1. rock-salt MgO, magnesium-site lithium adjacent to magnesium-site sodium, charge 0, spin 1, about C2v symmetry, nucleus: Mg with 6 O at 2.07 to 2.15 Å, 2.15 Å from the atom with the most spin, mean of 4 alike: r2SCAN on HSE06 geometries (remark: HSE06, which gave the structure, may spread the hole too far) magnesium-25 quadrupole coupling constant eQV_zz/h 2.32 MHz, local spin population from Voronoi analysis -0.006 electrons